Task: estimate the WC result for B2 ScAg (Pm-3m).
Answer: density of states within about 0.4 eV of the Fermi energy 1.029 states/eV per atom